DFT results

At the LDA level, the CoCuAl2 (110) surface (Fm-3m, No. 225) (d_slab = 4.1 Å) shows a calculated band gap of 0.00 eV. According to vdW-DF-cx, LaPtI (P-3m1) has a calculated band gap of 0.98 eV.